Na2ReCl6 in Fm-3m by r2SCAN (remark: doubtful) → CBM effective mass 1.35 m0
Cs2Se3 in Cmc2_1, No. 36 by PBE → CBM effective mass 0.55 m0
RbSn2Sb3O12 in R-3, No. 148 by r2SCAN → CBM effective mass 0.39 m0
SnZnSeTe in P3m1, No. 156 by PBE → CBM effective mass 0.33 m0
TiSiC2 in R3m, No. 160 by PBE → CBM effective mass 0.81 m0
ordered Al0.25In0.75P in P-43m, No. 215, uniaxially strained by +2% along [110], zero transverse strain by PBEsol → CBM effective mass 0.09 m0
ordered Hf0.25Ti0.75O2 in Cmmm, No. 65, biaxial ε_∥ = -1.5%, (100) plane by optB88-vdW (remark: doubtful) → CBM effective mass 0.86 m0
RbVBr3 in P6_3/mmc, No. 194 by PBE (remark: doubtful) → CBM effective mass 1.13 m0
InGa3Al2N6 in Cm, No. 8, +2% [010] uniaxial strain by PBEsol → CBM effective mass 0.19 m0
Ga2AlSb3 in P3m1, No. 156 by r2SCAN → CBM effective mass 0.05 m0
ordered Sc0.5Ga0.5N in P3m1, No. 156 by rSCAN → CBM effective mass 0.28 m0
PbAl2HfO6 in Imm2, No. 44 by PBE → CBM effective mass 1.16 m0